Simulation summary

the reaction Rh(cod)(Cp)* → Rh(cod)* + (Cp)* on Rh(111) precovered with 3.8 NH per nm², 1.57 nm² cell, cod: 1,5-cyclooctadiene; r2SCAN+rVV10//rev-vdW-DF2 (remark: the same calculation in rev-vdW-DF2 missed its lab check on clean surfaces' barriers; any barrier to entering the layer is left out; only an estimate, as no saddle converged; the slab's lower magnetic state isn't used); energy of the transition state relative to the gas-phase reactant -0.48 eV
reaction Ru(EtCp)2* → Ru(cyclo[C(CHCH3)CHCHCHCH])(EtCp)* + H* on Ru(0001) precovered with 1.3 (EtCp) per nm², 1.59 nm² surface supercell; optB88-vdW//rev-vdW-DF2 (remark: the same calculation in rev-vdW-DF2 missed its lab check on clean surfaces' barriers; any barrier to entering the layer is left out); energy of the transition state relative to the gas-phase reactant -0.59 eV
the reaction MoOCl4* → MoOCl3* + Cl* on Mo(110) precovered with 5.3 O per nm², 1.12 nm² cell; RPBE//rev-vdW-DF2 (remark: the layer rearranges into a higher form than its reference, and a lower one may exist; the top lies below the separated reactants or products); energy of the transition state relative to the gas-phase reactant -2.56 eV
reaction Ir(MeCp)(chd)* → Ir(chd)* + (MeCp)* on Ir(111) precovered with 5.0 O per nm², 1.61 nm² cell, chd: 1,3-cyclohexadiene; r2SCAN+rVV10//rev-vdW-DF2 (remark: the same calculation in rev-vdW-DF2 missed its lab check on clean surfaces' barriers; the barrier may be too high, as the path starts above the reactants' lowest state; any barrier to entering the layer is left out; DFT didn't follow the whole path); energy of the transition state relative to the gas-phase reactant -0.93 eV